{"formula": "ScAl3B2N6", "sg": "P1", "xc": "GGA-PBEsol", "m_e* [m₀]": 0.67}